Computed values

PBE+U gives Ca₂CrIrO₆ in P-1 a largest local magnetic moment (spin contribution) of 2.900 μB.
PBEsol predicts that Hg₂Li₄NiSn in R3m (+1.6% uniaxial strain along [0001]) has a volume per atom of 16.2 Å^3/atom.